When reacted acetone (inserted into a surface Si-O bond) on a-SiO2 (4.1 OH/nm²) (at a coverage of 0.69/nm²) is calculated with r²SCAN on r²SCAN+rVV10 geometries (remark: one small patch, and a learned potential made the glass; the surface is metastable, as it has a lower form; other products may be lower), the adsorbate-induced vacuum level shift relative to the adsorbate-free surface is -0.44 eV.